DFT results

[transition-state theory on rev-vdW-DF2//r2SCAN+rVV10] amorphous SiO2 surface with an OH density of 4.1 nm⁻², reaction O-H* + Mo(MeCp)(CO)2(NO) → O-Mo(CO)2(NO)* + MeCpH (Mo(MeCp)(CO)2(NO) = dicarbonyl(methylcyclopentadienyl)(nitrosyl)molybdenum) at a full inhibitor layer of bis(dimethylamino)dimethylsilane (bound by SiMe2(NMe2)2 + H* → SiC4H12N* + C2H7N; 2.1 per nm²), less one molecule per cell,, 1.45 nm² surface unit cell, gas-phase pressure of 10 Pa (remark: not checked against measurements; a higher saddle may lie on the way; an unconfirmed saddle; one patch of a glass that a learned potential made; the reference layer relaxed to a lower form; the slab has a lower form; with estimated vibrations): log10 of the net rate per site in s⁻¹ at 150 °C, ignoring competing reactions = -16.6, log10 of the net rate per site in s⁻¹ at 250 °C, ignoring competing reactions = -13.8, log10 of the net rate per site in s⁻¹ at 350 °C, ignoring competing reactions = -11.9
[transition-state theory on HSE06-D3(BJ)//r2SCAN+rVV10] amorphous HfO2 surface with an OH density of 6.7 nm⁻², reaction C5H10F3OSi* + H* → C5H11F3OSi at a full inhibitor layer of (dimethylamino)dimethyl(3,3,3-trifluoropropyl)silane (bound by SiMe2(C2H4CF3)(NMe2) + H* → SiC5H10F3* + C2H7N; 1.7 per nm²), supercell area of 1.19 nm² (remark: r2SCAN+rVV10 missed its lab check on layers' densities and losses; one patch of a glass that a learned potential made): log10 of the net rate per site in s⁻¹ at 150 °C, ignoring competing reactions = -7.2, log10 of the net rate per site in s⁻¹ at 250 °C, ignoring competing reactions = -2.1, log10 of the net rate per site in s⁻¹ at 350 °C, ignoring competing reactions = 1.3, log10 of the net rate per site in s⁻¹ at 450 °C, ignoring competing reactions = 3.8
[transition-state theory on rev-vdW-DF2//r2SCAN+rVV10] Ru (0001), bare, reaction HfCp2Me2 → C12H15Hf* + H* (by C-H scission; HfCp2Me2 = bis(cyclopentadienyl)dimethylhafnium) at a full inhibitor layer of 3-hexyne (bound by hexyne → C6H9* + ½ H2; 3.2 per nm²), 1.57 nm² surface unit cell, gas-phase pressure of 10 Pa (remark: not checked against measurements; assumes that the H is carried off; the inhibitors move aside, over an unknown barrier; with estimated vibrations): log10 of the net rate per site in s⁻¹ at 150 °C, ignoring competing reactions = -28.5, log10 of the net rate per site in s⁻¹ at 250 °C, ignoring competing reactions = -23.7, log10 of the net rate per site in s⁻¹ at 350 °C, ignoring competing reactions = -20.4
[transition-state theory on optB88-vdW//r2SCAN+rVV10] (111)-oriented TiN terminated by a full monolayer of fluorine instead of the next plane of nitrogen, reaction F* + Hf(NEtMe)4 → NEtMe* + HfF(NEtMe)3 (Hf(NEtMe)4 = tetrakis(ethylmethylamido)hafnium), 0.93 nm² surface unit cell, gas-phase pressure of 10 Pa (remark: r2SCAN+rVV10 missed its lab check on sticking probabilities; a higher saddle may lie on the way; a structure isn't fully relaxed; crowded by its periodic images): log10 of the net rate per site in s⁻¹ at 150 °C, ignoring competing reactions = -16.1, log10 of the net rate per site in s⁻¹ at 250 °C, ignoring competing reactions = -14.1, log10 of the net rate per site in s⁻¹ at 350 °C, ignoring competing reactions = -12.8, log10 of the net rate per site in s⁻¹ at 450 °C, ignoring competing reactions = -11.8
[transition-state theory on rev-vdW-DF2//r2SCAN+rVV10] W(110) with a (2×1) overlayer of 0.5 ML O in threefold hollow sites, reaction [C2H6N]* + HfCl4 → Cl* + [C2H6N]HfCl3* at a full inhibitor layer of (dimethylamino)trimethylsilane (bound by SiMe3(NMe2) → SiC3H9* + C2H6N*; 1.2 per nm²), 1.70 nm² surface unit cell, gas-phase pressure of 10 Pa (remark: not checked against measurements; a higher saddle may lie on the way; an unconfirmed saddle; other bonds change too; the product can fall back, so it assumes a further step that takes 1 s; with estimated vibrations): log10 of the net rate per site in s⁻¹ at 150 °C, ignoring competing reactions = -0.9, log10 of the net rate per site in s⁻¹ at 250 °C, ignoring competing reactions = 0.6, log10 of the net rate per site in s⁻¹ at 350 °C, ignoring competing reactions = -1.3
[transition-state theory on optB88-vdW//r2SCAN+rVV10] Cu (111), bare, reaction [C3H4F3S]* + HfCl4 → Cl* + [C3H4F3S]HfCl3 at a full inhibitor layer of CF3C2H4SH (bound by CF3C2H4SH → C3H4SF3* + ½ H2; 6.1 per nm²), 1.48 nm² surface unit cell, gas-phase pressure of 10 Pa (remark: not checked against measurements; a higher saddle may lie on the way; a surface atom is drawn up, over an unknown barrier; an inhibitor lifts off the surface, over an unknown barrier; from a constrained structure, not a true saddle; the products lie above the transition state; the separated products may be too high; with estimated vibrations): log10 of the net rate per site in s⁻¹ at 150 °C, ignoring competing reactions = -21.8, log10 of the net rate per site in s⁻¹ at 250 °C, ignoring competing reactions = -16.6, log10 of the net rate per site in s⁻¹ at 350 °C, ignoring competing reactions = -13.6